First-principles data

Crystal  Space group  measured  Functional  Remark  ΔEf [eV/atom]
ordered GeSe0.5Te0.5  #160  -  r2SCAN+rVV10  -  -0.07
InAuBaGe2  #107  -  HSE06 hybrid DFT  -  -0.45
Sc7ZrSb4  #121  -  SOGGA  -  -0.83
tin(IV) selenide  #194  SnSe2 (P-3m1): formation enthalpy -124.7 kJ/mol, or -0.4308 eV/atom (298 K)  r2SCAN+D3(BJ)  -  -0.17
Sr3InO  Pm-3m  -  HSE06 hybrid DFT  doubtful: it includes the strain energy of another functional's geometry  -1.32
TaGeSb  #129  -  HSE06 hybrid DFT  -  -0.29
Zn2CdBeTe4  #115  -  HSE06 hybrid DFT  doubtful: it includes the strain energy of another functional's geometry  -0.54
ordered Al0.25Ga0.75Sb  #215  -  r2SCAN+rVV10  -  -0.21
GeSn4C  #8  -  r2SCAN meta-GGA  -  0.41
CrW3  #65  -  r2SCAN+rVV10  -  0.14
Ba4HfSnO8  Cmmm  -  DFT-LDA  doubtful: it includes the strain energy of another functional's geometry  -3.21
ZnPdRhIn  #216  -  SCAN+rVV10  -  -0.49
Mg8In  I4/mmm  -  PBEsol+D3(BJ)  doubtful: it includes the strain energy of another functional's geometry  -0.03
Rh3Hf2Y  #123  -  PET-OMat-S (machine-learned potential)  -  -0.88
ZrO2  P42/nmc  ZrO2 (phase not stated): formation enthalpy -1100 kJ/mol (293 K)  RPA@r2SCAN  -  -3.67
ScAgSnS3  Cmc21  -  DFT (PBEsol)  -  -0.98
PbSO  #18  -  LAK  doubtful: it includes the strain energy of another functional's geometry  -0.66
AlIn4N2As3  #160  -  PET-OMAD-S (machine-learned potential)  -  0.06
RhBaSiO6  #149  -  r2SCAN meta-GGA  -  -1.94
BiLi2Rb4Sb  #38  -  BEEF-vdW  -  -0.44
AlCuNiHf  #216  -  RPA@r2SCAN  -  -0.48
V3NbLu4Si4  #121  -  BEEF-vdW  -  -0.57
WTiNaKN4  #82  -  DFT (PBEsol)  -  -0.83
ordered In0.5Ga0.5S0.25Te0.75  #6  -  r2SCAN+D3(BJ)  -  -0.47
HfTeF2  R3m  -  RPA@r2SCAN  -  -2.50
CdZnZrY  #139  -  r2SCAN meta-GGA  -  -0.25
ZnHg4Se5  I-4  -  r2SCAN+D4  doubtful: it includes the strain energy of another functional's geometry  -0.35
Al4In2Sb3As3  #156  -  MACE-MPA-0 (machine-learned potential)  -  -0.21
Hg2BeTeSe2  #36  -  MACE-MPA-0+D3(BJ) (machine-learned potential)  -  -0.29
BiTi3  #223  -  DFT (PBEsol)  -  -0.18
AlCoRuHf  #216  -  DFT (PBEsol)  -  -0.67
ordered SrZn0.5Cd0.5OS  #8  -  r2SCAN+D3(BJ)  doubtful: it includes the strain energy of another functional's geometry  -2.01